DFT results

With r2SCAN+rVV10, we obtain for one Ti atom on free-standing graphene with a divacancy whose 4 rim atoms are replaced by O (where it lands, in a periodic sheet of 70 atoms) a work function on the side with the atom of 3.32 eV. Calculations on a free-standing (100) slab, 0.51 nm thick, of orthorhombic NiSi (nickel monosilicide) (space group Pnma) (slab of 8 atomic layers cleaved to leave Si 0.87 Å above the underlying Ni plane on each face) with r²SCAN (remark: this method missed its lab check on elements' work functions) yield a Φ of 4.97 eV. With r2SCAN+rVV10, we obtain for a coherent epitaxial Pd layer on clean TaC(100) (film thickness of 3 monolayers) a surface work function of 4.71 eV, a shortest bond from the contact layer to a substrate C atom of 2.02 angstrom, an atoms-in-molecules (AIM) charge per atom of the first layer of -0.15 e, a magnitude of the Hirshfeld spin population N↑ − N↓ per atom in the top layer of 0.27 μ_B and a first moment of the top layer's d-projected DOS relative to EF of -1.71 eV. With rev-vdW-DF2, we obtain for a cyclopentadienyl (Cp) adlayer on Ru(0001) (periodic surface cell of 1.59 square nanometres) (remark: lies above a mixture of thinner and denser layers in rev-vdW-DF2) a φ (coverage 3.8 nm⁻²) of 3.79 eV and a Bader net charge per adsorbed species (mean) at 3.8/nm² of -0.43 e. With RPBE on rescaled r2SCAN geometries, we obtain for a free-standing 0.41 nm thick (111) film of Cu (space group Fm-3m) (2 atomic layers) (remark: this method missed its lab check on elements' work functions) a Φ of 4.56 eV. With RPBE on rescaled r2SCAN geometries, we obtain for a free-standing (0001) slab, 1.01 nm thick, of hexagonal TaN (tantalum nitride) (space group P6̄m2) (7 atomic layers, symmetric Ta termination) (remark: this method missed its lab check on elements' work functions) a Φ of 4.93 eV. With RPBE on rescaled r2SCAN geometries, we obtain for a free-standing [110] NW (diameter 1.24 nm) of tetragonal TaP (tantalum phosphide) (space group I4₁md) (modeled as a periodic Ta₁₈P₁₈ cell of 36 atoms) (remark: this method missed its lab check on elements' work functions; partly reconstructed from the ideal cut) a Φ of 4.33 eV. With rev-vdW-DF2//r2SCAN+rVV10, we obtain for H-covered W(110) at a coverage of 4.7 H atoms/nm², starting from the clean surface (in-plane supercell area: 0.85 nm2) (remark: r2SCAN+rVV10 missed its lab check on level shifts) an electron work function of 4.91 eV and a work-function difference, modified minus unmodified surface of -0.09 eV. With r2SCAN+rVV10, we obtain for pseudomorphic Pb/Mg(0001) (θ = 1 ML) a surface work function of 3.88 eV, a shortest bond from the contact layer to a substrate Mg atom of 3.22 angstrom and a magnitude of the Hirshfeld spin population N↑ − N↓ per atom in the top layer of 0.00 μ_B. Calculations on a free-standing 0.82 nm thick (110) film of RuSi (space group Pm-3m) (4 atomic layers) with RPBE on rescaled r2SCAN geometries (remark: this method missed its lab check on elements' work functions) yield a Φ of 4.77 eV. Calculations on F adatom overlayer on Pt(111) (periodic surface cell of 1.29 square nanometres) with rev-vdW-DF2 (remark: at best metastable in rev-vdW-DF2; may be far too high, as forms that rebuild the surface were set aside) yield a φ (coverage 19.4 nm⁻²) of 9.12 eV and a Bader net charge per adsorbed species (mean) at 19.4/nm² of -0.41 e. With rev-vdW-DF2, we obtain for adsorbed Al(CH₃) on the (111) surface of rhodium (periodic surface cell of 1.01 square nanometres) a φ (coverage 7.0 nm⁻²) of 4.54 eV, a Bader net charge per adsorbed species (mean) at 7.0/nm² of 1.24 e, a φ (coverage 7.9 nm⁻²) of 4.52 eV, a Bader net charge per adsorbed species (mean) at 7.9/nm² of 1.24 e, a φ (coverage 8.9 nm⁻²) of 4.54 eV and a Bader net charge per adsorbed species (mean) at 8.9/nm² of 1.22 e. With rev-vdW-DF2, we obtain for atomic Hf adsorbed on Hf/N-terminated HfN(100) (periodic surface cell of 1.03 square nanometres) (remark: lies above a mixture of thinner and denser layers in rev-vdW-DF2; the program warned about an electronic state) a φ (coverage 1.9 nm⁻²) of 3.10 eV, a Bader net charge per adsorbed species (mean) at 1.9/nm² of 0.19 e, a φ (coverage 3.9 nm⁻²) of 3.33 eV, a Bader net charge per adsorbed species (mean) at 3.9/nm² of 0.19 e, a φ (coverage 5.8 nm⁻²) of 3.56 eV and a Bader net charge per adsorbed species (mean) at 5.8/nm² of 0.23 e. Calculations on an adlayer of Me-amd on Al-terminated θ-CuAl2(001) (1.46 nm² cell, Me-amd: N,N'-dimethylacetamidinate) with rev-vdW-DF2 (remark: the surface itself rearranges; at best metastable in rev-vdW-DF2; may be far too high, as forms that rebuild the surface were set aside) yield a φ (coverage 4.8 nm⁻²) of 2.15 eV and a Bader net charge per adsorbed species (mean) at 4.8/nm² of -0.95 e. Calculations on (CH₃)₃CN adlayer on the Si-terminated Mo₃Si (110) facet (periodic surface cell of 2.03 square nanometres) with rev-vdW-DF2 yield a φ (coverage 2.0 nm⁻²) of 3.80 eV, a Bader net charge per adsorbed species (mean) at 2.0/nm² of -1.19 e, a φ (coverage 2.5 nm⁻²) of 3.65 eV, a Bader net charge per adsorbed species (mean) at 2.5/nm² of -1.20 e, a φ (coverage 3.0 nm⁻²) of 3.56 eV and a Bader net charge per adsorbed species (mean) at 3.0/nm² of -1.21 e. Calculations on a free-standing 1.06 nm thick (100) film of TiN (space group Fm-3m) (5 atomic layers) with RPBE on rescaled r2SCAN geometries (remark: this method missed its lab check on elements' work functions) yield a Φ of 2.73 eV. Calculations on a free-standing [21̄1̄0] NW (diameter 0.81 nm) of hexagonal Os (osmium) (space group P6₃/mmc) (10 atoms per unit cell) with r²SCAN (remark: this method missed its lab check on elements' work functions; magnetic here, unlike the bulk, perhaps spuriously) yield a Φ of 5.03 eV. Calculations on a free-standing 2.95 nm thick (110) film of RuAl (space group Pm-3m) (14 atomic layers, with 7.9 F atoms/nm² adsorbed in an ordered layer on the top face) with PBEsol on rescaled r2SCAN geometries (remark: this method missed its lab check on elements' work functions) yield a work function Φ averaged over both faces of 4.95 eV. Calculations on pseudomorphic Pt/Ta(100) (film thickness of 3 monolayers) with r2SCAN+rVV10 yield a surface work function of 5.37 eV, a shortest bond from the contact layer to a substrate Ta atom of 2.66 angstrom, an atoms-in-molecules (AIM) charge per atom of the first layer of -0.92 e, a magnitude of the Hirshfeld spin population N↑ − N↓ per atom in the top layer of 0.00 μ_B and a first moment of the top layer's d-projected DOS relative to EF of -2.19 eV. With rev-vdW-DF2, we obtain for adsorbed CO on the (111) surface of molybdenum (periodic surface cell of 1.2 square nanometres) a φ (coverage 14.1 nm⁻²) of 6.08 eV and a Bader net charge per adsorbed species (mean) at 14.1/nm² of -0.54 e. Calculations on an Sn atom adsorbed on free-standing graphene containing a divacancy with 4 N-for-C substitutions around its edge (adatom at its adsorption site, supercell with 70 sheet atoms) with r2SCAN+rVV10 yield a work function on the side with the atom of 4.17 eV. With r²SCAN, we obtain for a free-standing 0.45 nm diameter [110] nanowire of Ir (space group Fm-3m) (3 atoms per repeat) (remark: this method missed its lab check on elements' work functions; the relaxation wasn't fully converged; magnetic here, unlike the bulk, perhaps spuriously) a Φ of 5.01 eV. With RPBE on rescaled r2SCAN geometries, we obtain for a free-standing 1.29 nm thick (100) film of NiAl (space group Pm-3m) (9 atomic layers, both faces Al-terminated) (remark: this method missed its lab check on elements' work functions) a Φ of 3.84 eV. Calculations on one V atom on free-standing monolayer 1H-NbS2 with two S vacancies, one in each face and as close as they can be (where it lands, in a periodic sheet of 46 atoms) with rev-vdW-DF2 yield a work function on the side with the atom of 5.68 eV. Calculations on Si-terminated IrSi(011) bearing a NO adlayer (axes b < a < c) (periodic surface cell of 1.57 square nanometres) with rev-vdW-DF2 (remark: the program warned about an electronic state) yield a φ (coverage 10.2 nm⁻²) of 5.92 eV and a Bader net charge per adsorbed species (mean) at 10.2/nm² of -0.43 e. With r2SCAN+rVV10, we obtain for pseudomorphic Mo/Ti(0001) (film thickness of 2 monolayers) (remark: the slab's magnetism may be an artefact) a surface work function of 4.42 eV, a shortest bond from the contact layer to a substrate Ti atom of 2.65 angstrom, a magnitude of the Hirshfeld spin population N↑ − N↓ per atom in the top layer of 0.00 μ_B and a first moment of the top layer's d-projected DOS relative to EF of -0.13 eV. Calculations on pseudomorphic Ni/Mo(110) (film thickness of 2 monolayers) with r2SCAN+rVV10 yield a surface work function of 4.26 eV, a shortest bond from the contact layer to a substrate Mo atom of 2.48 angstrom, an atoms-in-molecules (AIM) charge per atom of the first layer of -0.26 e, a magnitude of the Hirshfeld spin population N↑ − N↓ per atom in the top layer of 1.04 μ_B and a first moment of the top layer's d-projected DOS relative to EF of -1.88 eV. With rev-vdW-DF2, we obtain for CH₃C(ads) on RhAl(110), mixed Al–Rh termination (periodic surface cell of 1.01 square nanometres) a φ (coverage 7.9 nm⁻²) of 3.64 eV, a Bader net charge per adsorbed species (mean) at 7.9/nm² of -0.81 e, a φ (coverage 8.9 nm⁻²) of 3.77 eV, a Bader net charge per adsorbed species (mean) at 8.9/nm² of -0.85 e, a φ (coverage 9.9 nm⁻²) of 3.64 eV and a Bader net charge per adsorbed species (mean) at 9.9/nm² of -0.82 e. Calculations on a free-standing 0.71 nm thick (111) film of Al3Sc (space group Pm-3m) (3 atomic layers) with RPBE on rescaled r2SCAN geometries (remark: this method missed its lab check on elements' work functions) yield a Φ of 4.08 eV. With r2SCAN+rVV10, we obtain for O-covered Al(110) at a coverage of 17.8 O atoms/nm², starting from the clean surface (in-plane supercell area: 0.90 nm2) (remark: a rebuilt layer, which a real surface needn't reach; this method missed its lab check on level shifts) an electron work function of 4.21 eV and a work-function difference, modified minus unmodified surface of 0.03 eV. Calculations on a coherent epitaxial Os layer on clean TiN(100) (θ = 1 ML) with r2SCAN+rVV10 yield a surface work function of 4.68 eV, a shortest bond from the contact layer to a substrate N atom of 1.95 angstrom, an atoms-in-molecules (AIM) charge per atom of the first layer of -0.22 e, a magnitude of the Hirshfeld spin population N↑ − N↓ per atom in the top layer of 0.00 μ_B and a first moment of the top layer's d-projected DOS relative to EF of -1.16 eV. Calculations on a free-standing 1.24 nm thick (100) film of CoSi2 (space group Fm-3m) (9 atomic layers, both faces Si-terminated, with 7.1 F atoms/nm² adsorbed in an ordered layer on the top face) with RPBE on rescaled r2SCAN geometries (remark: this method missed its lab check on elements' work functions) yield a work function Φ averaged over both faces of 5.27 eV.